Simulation summary

## InGa2Al2Sb5 (C2), (20-1) surface
r2SCAN meta-GGA results
ionization energy: 4.88 eV

## cubic Sn$_{3}$P$_{4}$(1 0 0) surface (No. 215)
r2SCAN meta-GGA results
ionization energy: 5.24 eV

## Na2MoO4 (Fd-3m), (100) surface
r2SCAN meta-GGA results
ionization energy: 6.70 eV

## cubic Gd$_{2}$Si$_{2}$O$_{7}$(1 1 0) surface (No. 227)
r2SCAN meta-GGA results
ionization energy: 5.27 eV

## ZnBeTe2 (Pna21), (010) surface
r²SCAN+rVV10 results
ionization energy: 5.44 eV

## tetragonal La$_{2}$Ti$_{2}$O$_{5}$S$_{2}$(0 0 1) surface (No. 139)
r2SCAN meta-GGA results
ionization energy: 6.52 eV

## tetragonal ZnBeS$_{2}$(1 0 2) surface (No. 122)
r²SCAN+rVV10 results
ionization energy: 6.56 eV

## tetragonal LiLuMg$_{18}$Se$_{16}$S$_{4}$(1 3 0) surface (No. 83)
r²SCAN+rVV10 results
ionization energy: 5.62 eV

## antiperovskite Sr$_{3}$GeO(1 0 0) surface (No. 62)
r²SCAN+rVV10 results
ionization energy: 1.95 eV

## AuSbTe (C2/c), (110) surface
r²SCAN+rVV10 results
ionization energy: 4.88 eV

## rhombohedral SmBiO$_{3}$(0001) surface (No. 148)
r2SCAN meta-GGA results
remark: 4f levels left out
ionization energy: 4.04 eV

## hexagonal NaSnN(10-10) surface (No. 186)
r²SCAN+rVV10 results
ionization energy: 3.08 eV